First-principles data

r2SCAN meta-GGA gives a Ga atom (bonded to 4 O; 2.07 Å from the defect) at an O vacancy holding one H (charge +1; as H on metal; the missing O was bonded to 2 Ga and 1 Zn; nearest metals Ga at 1.5 Å, Ga at 2.1 Å, Zn at 2.3 Å, Ga at 3.3 Å and Ga at 3.4 Å) in non-crystalline Ga-Zn oxide of metal composition Ga:Zn = 1:1 (remark: not checked against measurements; a learned potential made the glass; without the cell's charged background, about 0.2 eV higher per unit of positive charge; with the core hole its sign may differ) an initial-state ΔBE(Ga 1s) vs. the Ga mean in the defect-free film of 0.33 eV and an initial-state gallium 1s core-electron binding energy minus that of the same atom without the defect of 0.25 eV.
rev-vdW-DF2 gives Si3H8 adsorbed on Ru/Si-terminated CsCl-type RuSi(110) precovered with 12.3 F per nm² (0.97 nm² cell) (remark: the surface itself rearranges; the layer rearranges into a lower form than its reference; an adsorbed state may be short-lived; it may split as it lands; the layer has a lower arrangement that the search missed; may include a further rebuilding of the surface) a Bader charge on the adsorbate (net) of 0.39 e, an adsorbate-induced work function change of -0.63 eV and a harmonic ν_max of the adsorbate of 2193 cm^-1.
r2SCAN meta-GGA gives gallium diffusing by the vacancy mechanism in vanadium mononitride (VN) in P6̄m2 (V-site substitutional–vacancy pair, vacancy also on the V site) (remark: not checked against measurements; a structure wasn't relaxed in its final electronic state; activation energies built on it missed their lab check) a migration barrier within the (001) plane of 2.55 eV, an upper bound on the 3D migration barrier of 3.04 eV and a highest saddle-point energy for solute jumps, relative to the most stable solute–vacancy pair of 0.92 eV.
PBEsol on r2SCAN+rVV10 geometries gives a Pca2_1 HfO₂ (101) slab in vacuum (8 cation layers) (clean slab at -1.5% equibiaxial strain, polar axis along [001]) (remark: not checked against measurements; it may have no barrier to the lower form; only metastable) an electron potential energy in vacuum outside the positive polar surface minus that outside the negative one of -2.62 eV.
PBEsol on HSE06 geometries gives an oxygen–silicon divacancy (VO–VSi) in zircon-type ZrSiO₄ (charge -3, spin 1/2, about Cs symmetry, nucleus: O with 1 Si at 1.62 Å and 2 Zr at 2.15 to 2.25 Å, 2.15 Å from the atom with the most spin) an isotropic ¹⁷O hyperfine constant A_iso of -33.4 MHz, a ¹⁷O dipolar hyperfine coupling T (A∥ = a_iso + 2T) of -1.58 MHz, a ¹⁷O quadrupole coupling constant of -2.51 MHz and a spin density integrated over the atom's Voronoi cell of 0.019 electrons.
G0W0@ωB97X-D3(BJ)//ωB97X-D3(BJ) gives gaseous GeH2Me (name: dihydrido(methyl)germanium) (remark: not checked against measurements) an E_B of occupied level 7 (numbered from the HOMO, degenerate levels grouped) of 17.0 eV, an E_B of occupied level 8 (numbered from the HOMO, degenerate levels grouped) of 17.7 eV and an E_B of occupied level 9 (numbered from the HOMO, degenerate levels grouped) of 22.8 eV.
r2SCAN+rVV10 on r2SCAN geometries predicts that one additional Rh atom in an amorphous SiO₂ network carrying one OH group per six Si atoms (mean over the most stable site of each cell) (remark: not checked against measurements; the glass is a bond-switching model) has a (+/2+) defect level above the top of the valence band of 1.04 eV, a (0/+) defect level above the top of the valence band of 3.17 eV and a (-/0) defect level above the top of the valence band of 4.55 eV.
rev-vdW-DF2 gives an ordered monolayer of the aminosilane C15H35NOSi (O-H* + R-SiMe2(NMe2) → O-SiMe2R* + HNMe2, R = 11-hydroxyundecyl) on β-Si₃N₄(0001) surface with 6.0 OH/nm² and 6.0 NH/nm² (grafting density 2 molecules/nm², 1 per simulation cell) (remark: not checked against measurements; the uncoated surface has a lower, rebuilt form) a reaction energy per molecule relative to the uncoated surface and gas-phase molecules (negative = favorable) of -1.59 eV and an energy change per unit area on reaction of the gas with the uncoated surface (negative if energy is released) of -3.2 eV/nm².
rev-vdW-DF2 gives the band of the O-H stretch of weakly hydrogen-bonded OH bonded to Si (one mode per cell) at the reacting site after the step O-SiMe3* + SiH2Cl2 → O-SiH2Cl* + SiMe3Cl (earlier: SiMe3(NMe2) binds at O-H and loses NMe2 as HNMe2) on α-cristobalite SiO₂(101) surface with 4.9 single silanol groups per nm² (simulation cell of 1.6 nm²) (remark: such values missed their lab check in r2SCAN+rVV10; the product may have lower forms) a harmonic wavenumber of 3612 cm^-1.
r2SCAN meta-GGA gives a (111)-oriented surface of magnesium aluminum oxide (MgAl₂O₄) in Fd3̄m (spinel structure, 18.7 Å slab, relaxed in the 1×1 cell, a corrugated cut whose sides interlock by 0.65 Å, with Mg outermost on one side and O on the other, on the side cut with Mg outermost, for the O atom 0.99 Å below the outermost atom) (remark: may depend on the slab's thickness) a nearest-neighbor O–Al distance (smaller of 2 distinct values) of 1.824 Å, a shortest O-Al interatomic distance, higher of 2 distinct values of 1.923 Å and an on-site magnetic moment m of 0.00 Bohr magnetons.
LAK on r2SCAN geometries predicts that ZnTe (F-43m) with Li on 6.25% of the Zn sites (1.1×10²¹ cm⁻³) (periodic array of neutral dopants, at the undoped r2SCAN+rVV10 lattice, no spin-orbit coupling) (remark: the same calculation in HSE06 missed its lab check) has a calculated doping-induced change in the separation of the host-like conduction and valence band edges of 0.077 eV.
r2SCAN molecular dynamics gives the recoil ejection of Zn from the surface of reconstructed a-InGaZnO₄ surface with OH, where Cl has displaced OH at 3.4 per square nanometre (kick along the outward normal to the Zn atom, which has 3 Zn-O and 1 Zn-Cl bonds to the surface and lies 1.79 Å below the highest atom, 1.16 nm² cell at 0 K, one trajectory after a recoil of 14.59 eV, the departing fragment being the kicked atoms with any ligands that hung on them, less any that have broken away) (remark: a learned potential made the glass) a drag-back force on the escaping fragment at 8.22 fs of 2.70 eV/Å, a drag-back force on the escaping fragment at 16.91 fs of 3.04 eV/Å, a drag-back force on the escaping fragment at 24.41 fs of 2.37 eV/Å, a drag-back force on the escaping fragment at 33.41 fs of 2.67 eV/Å, a drag-back force on the escaping fragment at 43.91 fs of 3.41 eV/Å and a drag-back force on the escaping fragment at 54.41 fs of 3.47 eV/Å.
LAK on r2SCAN geometries predicts that an O atom (bonded to 1 In and 2 Zn; 3.24 Å from the defect) at an O vacancy (charge +2; the missing O was bonded to 1 In, 1 Ga and 2 Zn; nearest metals Ga at 2.3 Å, Zn at 2.3 Å, Zn at 2.5 Å, In at 2.6 Å and Zn at 3.1 Å) in amorphous phase of In-Ga-Zn-O with 3:2:1 cation stoichiometry (remark: such values missed their lab check; a learned potential made the glass) has a ¹⁷O quadrupole coupling constant (C_Q) of 6.44 MHz.
DD-RSH-CAM predicts that boron incorporated on the sulfur sublattice (BS) in 1T-hafnium disulphide has a shortest B–Hf separation, defect charge -2 of 2.23 Å, an off-center distance of the B dopant, charge state -2 of 0.25 Å, a shortest B–Hf separation, defect charge -3 of 2.21 Å and an off-center distance of the B dopant, charge state -3 of 0.24 Å.
binary-encounter-Bethe (BEB) theory on G0W0 levels//ωB97X-D3(BJ) gives gaseous InH3(OH2) (name: aquatrihydridoindium) (remark: not checked against measurements) a total electron ionization cross section at 100 eV of 8.15 Å², a total electron ionization cross section at 200 eV of 6.72 Å², a total electron ionization cross section at 500 eV of 4.14 Å² and a total electron ionization cross section at 1000 eV of 2.58 Å².
r2SCAN-D4/SMD//B3LYP-D4 with 12 explicit outer waters predicts that the aqueous equilibrium [Pt(OH)4(H2O)2] + C2H7NO ⇌ [Pt(C2H6NO)(OH)3(H2O)] + 2 H2O (ligand, in any protonation state: ethanolamine) (remark: not checked against measurements, and ωB97M-V/SMD's mean absolute error on binding constants is 2.5 log units) has a log_10 K (25 °C) of 12.8.
TASK predicts that interstitial copper near the Si(001)/SiO₂ interface (model 2) (2.7 Å into the Si from interface 1, bonded to 1 O + 6 Si at charge +1, bonded to 1 O + 1 Si at charge -1) (remark: one site in one model; a metastable level in HSE06) has a thermodynamic transition level ε(+1/0) relative to the Si valence band maximum of 0.89 eV.
G0W0@ωB97X-D3(BJ)//ωB97X-D3(BJ) gives gaseous GeCl2(C2H4) (name: dichloro(ethylene)germanium) an E_B of occupied level 7 (numbered from the HOMO, degenerate levels grouped) of 14.0 eV, an E_B of occupied level 8 (numbered from the HOMO, degenerate levels grouped) of 15.7 eV, an E_B of occupied level 9 (numbered from the HOMO, degenerate levels grouped) of 16.9 eV and an E_B of occupied level 10 (numbered from the HOMO, degenerate levels grouped) of 17.0 eV.
one-shot HSE06 on r2SCAN+rVV10 orbitals and geometries gives an unsupported 2-cation-layer ZrO₂ (001) slab cleaved from the monoclinic P21/c phase (27 Å² surface cell, 2 × (one O swapped for 2 F) on each of the top and bottom faces) (remark: not checked against measurements; the bare film is only metastable) an energy of the exchange reaction between the bare film and HF, evolving H₂O, per O replaced by 2 F (negative if exothermic) of -2.257 eV and a change in ionization potential relative to the bare film (from the bulk VBM, averaged over both surfaces) of 2.48 eV.
HSE06 hybrid DFT gives a missing nitrogen atom near the interface of Al₀.₅Ga₀.₅N coherently grown on GaN(0001) (GaN (0001̄) N-face against Al₀.₅Ga₀.₅N, interface 2, 6.2 Å into GaN, site bonded to 4 Ga) (remark: one site in one model; a metastable level; this method missed its lab check) a structural relaxation energy after vertical charging, q = +2 to q = +1 of 0.94 eV.
r2SCAN+rVV10 gives the reaction Ga(CH3)2* → GaCH3* + CH3* (decomposition of an adsorbed fragment; the group's CH3 moves to a surface In atom that is bonded to its site, and its Ga atom bonds to a surface As atom that is two bonds from its site) at two bonded surface atoms (In-CH3 and As-Ga(CH3)2) on otherwise clean (110)-oriented InAs surface (surface supercell of 1.57 nm²) a r(C-In), bond formed, in the product geometry of 2.17 Å and a r(Ga-As), bond formed, in the product geometry of 2.48 Å.
r2SCAN meta-GGA gives one O atom captured by the N monovacancy in zirconium mononitride (ZrN) in Fm3̄m (nearest neighbors of O: 6 Zr) (remark: not checked against measurements) an E_b of interstitial O to the vacancy (no ZPE, E_b > 0 for attraction) of 4.01 eV and an E_b of interstitial O to the vacancy (with ZPE, E_b > 0 for attraction) of 4.06 eV.
optB88-vdW//rev-vdW-DF2 gives the reaction NbCl₅* → NbCl₄* + Cl* on Si-terminated NbSi₂(101̄2) precovered with 7.8 Cl per nm² (A = 1.53 nm²) (remark: the same calculation in rev-vdW-DF2 missed its lab check on clean surfaces' barriers; the layer has a lower arrangement that the search missed; the saddle has no imaginary mode on a rigid slab; the surface itself rearranges; the layer rearranges into a higher form than its reference, and a lower one may exist) an E_TS − E(gas-phase reactant) of 1.98 eV.
r2SCAN+rVV10 gives the reaction Ti(dmae)2* + Hdmae(g) → Ti(dmae)3* + H* (on O) (dmae = 2-dimethylaminoethoxide) at a top Ti atom (originally bonded to 5 O) on bare rutile-phase TiO₂(110) slab (cell area 1.15 nm²) (remark: not checked against measurements; a state may be metastable; crowded by its periodic images; sensitive to the slab's thickness) a reaction energy of the ligand uptake step of -1.42 eV.
ωB97M-V/SMD//B3LYP-D4 predicts that the aqueous cleavage of the Si-H bond of SiH-H on an edge of a ten-atom cage cut from silicon and capped with H, as on a (100) face (a cluster model of silicon) by acid hydrolysis with H3O⁺ (3 additional explicit water molecules, 1 M etchant, direct pathway without adduct formation) (remark: this method missed its lab check; probably too high, as the hydronium must stay beside the bond) has a free energy of the pre-reaction complex with respect to the isolated reactants at 25 °C of 34.4 kJ mol⁻¹, a relative Gibbs free energy of the TS for Si–O formation, Si–H cleavage and 2 H transfers at 25 °C (separated reactants = 0) of 135.0 kJ mol⁻¹ and a Gibbs free energy of the product complex relative to the separated reactants at 25 °C of -8.0 kJ mol⁻¹.
r2SCAN+rVV10 predicts that a shorted capacitor of polar (Pca21) Hf0.5Zr0.5O2 (001) between N-ended TiN(111) electrodes (8 cation planes thick, ordered alloy, rock-salt TiN strained to fit the film, abrupt single-domain model, polarization counted from cubic fluorite, with 1/2 O removed for each outermost cation at its top interface, polarized away from the top interface) (remark: not checked against measurements; an electrode reconstructed in the reference capacitor; includes any change in the interface's reconstruction) has an uncorrected energy cost of removing oxygen from the stoichiometric interface, with O₂ at 0 K as reference of 2.25 eV per O removed.
ωB97M-V/SMD//B3LYP-D4 with 12 explicit outer waters gives the water-solvated [NbO(H₃SiO₄)₂(OH)(H₂O)₂] complex (octahedral, singlet, ligand bound by 2 O, protonated at O ×6; ligand, in any protonation state: silicate) a total intrinsic atomic orbital (IAO) charge on the outer waters of 0.35 e.
transition-state theory on RPBE//r2SCAN+rVV10 predicts that the etch step *RuO2 + *O → RuO3(g) (the Ru is an adatom, and takes O from the terrace) on (101̄0) surface of ruthenium carrying 1.1 O per nm² on the terrace (cell area 0.92 nm²) (remark: not checked against measurements; a higher saddle may lie on the way; its electronic state is in doubt; r2SCAN+rVV10's magnetism here may be an artefact; the products lie above the transition state; the saddle may be that of another motion) has a log10 of the rate constant for crossing the barrier (in s⁻¹) at 25 °C of 3.1, a log10 of the rate constant for crossing the barrier (in s⁻¹) at 250 °C of 7.3 and a log10 of the rate constant for crossing the barrier (in s⁻¹) at 600 °C of 9.5.
r2SCAN meta-GGA predicts that an ordered alloy with Ga substituting for 1 of 16 Cu atoms in copper (Cu) in Fm3̄m (neutral Cu₁₅Ga cell with Im-3m symmetry, [110] tension, lateral contraction and shears free to relax) has a transverse strain ε_⊥ orthogonal to [001] and the load under an applied tensile strain of 8.1% of 2.1 %, a transverse strain ε_⊥ orthogonal to [001] and the load under an applied tensile strain of 8.8% of 2.3 % and a transverse strain ε_⊥ orthogonal to [001] and the load under an applied tensile strain of 10% of 3.0 %.
PBEsol ΔSCF on r2SCAN+rVV10 geometries predicts that a Ru atom (in C5H5Ru; bonded to 5 C, and to O and 2 Pt of the surface) of the adsorbed product of the step RuCp2 → Ru(C5H5)* + C5H5* on Pt(111)-(2×2)-O (θ = 1/4, fcc sites) (adsorbate coverage of 0.94 per nm²) (remark: its lab check passed, but had no case like this; the program warned about the relaxation's electronic state; its calibration, in a metal, may not carry over; the product may have lower forms; less sure for a transition metal in a compound) has a Ru 3d5/2 core-level binding energy (CLBE, Fermi-level reference, aligned to one measured peak) of 280.19 eV.
LC-ωPBE predicts that a near-interface Si dangling bond backed by three C, SiO₂ on the polar faces of 4H-SiC, model 3 (0.6 Å into the 4H-SiC from interface 1, the Si face, (0001), of 4H-SiC against SiO2, total charge 0, reaction: Si• + H2O → Si-OH + H) (remark: one path at one site in one model; the released atom ends up bonded, not free; the top is that of the reactants' approach, before the bond breaks; not checked against measurements) has an activation energy of the forward reaction of 0.31 eV and a reverse energy barrier of 3.00 eV.
LC-ωPBE-D3(BJ)/SMD//B3LYP-D4 predicts that the breaking of the Sn-O bond in a cluster model of SnO, Sn(OH)-OSnOH, on reaction with OH⁻ in the aqueous phase (hydrolytic pathway, 1 M etchant, 3 added explicit waters) (remark: this method missed its lab check; no saddle was found, so a constrained structure stands in for it; includes the metal's uptake of water; the metal may hold too few waters; forms with a further bridge, which can be much lower, were left out) has a Gibbs energy of activation Δ‡G from separated reactants (tin–oxygen bond cleavage, T = 25 °C) of -68.6 kJ mol⁻¹.